Q: What does DFT-r2SCAN give for Nb$_{6}$MnCu in No. 139 (remark: With all its spins parallel, the crystal lies 39 meV per spin above this order in r2SCAN, which is far more than in the model. So its spins don't follow the model, and none of these values can be relied on)?
A: The mean spins with what they induce (Mn) is 2.35 μB.

Q: What does DFT-r2SCAN give for MoCrIr6 in P-6m2?
A: The mean spins with what they induce (Cr) is 1.35 μB.

Q: What does DFT-r2SCAN give for MnFeAl in I4mm?
A: The mean spins with what they induce (Mn) is 3.31 μB and the mean spins with what they induce (Fe) is 2.46 μB.

Task: estimate the DFT-r2SCAN result for MoCo$_{2}$Zn in No. 123 (remark: With all its spins parallel, the crystal lies 55 meV per spin above this order in r2SCAN, which is far less than in the model. So its spins don't follow the model, and none of these values can be relied on).
Answer: mean spins with what they induce (Co) 1.42 μB

Q: What does r²SCAN+U give for BaEuI$_{2}$F$_{2}$ in No. 99?
A: The mean spins with what they induce (Eu) is 6.98 μB.

Q: What does DFT-r2SCAN give for Bi$_{4}$MnFe$_{3}$O$_{12}$ in No. 1?
A: The mean spins with what they induce (Mn) is 3.78 μB.

Q: What does r²SCAN+U+rVV10 give for MgVCl$_{4}$ in No. 10?
A: The mean spins with what they induce (V) is 3 μB.

Task: estimate the DFT-r2SCAN result for VNiIr2 in R-3m.
Answer: mean spins with what they induce (Ni) 0.22 μB